| Formula | Case | Method | Remark | Reaction energy (from the separated reactants to the separated products) [eV] |
|---|---|---|---|---|
| amorphous Al2O3 with 7.2 OH per 100 Å² of surface | reaction O-H* + MoO2Br2 → O-MoO2Br* + HBr at a full inhibitor layer of bis(dimethylamino)dimethylsilane (bound by SiMe2(NMe2)2 + H* → SiC4H12N* + C2H7N; 1.8 per nm²), 1.11 nm² of surface per supercell | r²SCAN+rVV10 | not checked against measurements; one patch of a glass that a learned potential made; the slab has a lower form | -0.16 |